Computed values

With HSE06 with independent particles, we obtain for MgB4 (magnesium tetraboride) (Pnma, orthorhombic) (wavelength: 638) an ion-clamped IPA dielectric constant computed on HSE06 bands of 9.54.
With HSE06 with independent particles, we obtain for AgAlTeSe (I212121, orthorhombic) (wavelength: 589) an ion-clamped IPA dielectric constant computed on HSE06 bands of 6.32.